According to r2SCAN+rVV10, Ti6OsTe2 (titanium osmium telluride) (P-62m) has an average volume per atom of 17.8 A^3/atom. According to a learned potential, on a structure that the potential relaxed and DFT didn't, BeIn4ON4 (Cmc21) has a MLIP-relaxed volume (no DFT relaxation) of 13.88 A^3/atom, a MLIP formation energy (MLIP-relaxed structure, no DFT relaxation) of -0.494 eV per atom and a ML-potential decomposition energy (negative if stable, structure relaxed by the potential and not by DFT) of 164 meV per atom. At the r2SCAN, for the best-conducting or the mean polarisation level, Ca2YC6 (calcium yttrium carbide) (C2/m) shows a lowest plasmon energy for the electric field along the most conductive direction or averaged over directions of 2.07 eV. According to r2SCAN+D4, Li3Se4 (lithium selenide) (C2/m) has an average volume per atom of 22.0 A^3/atom.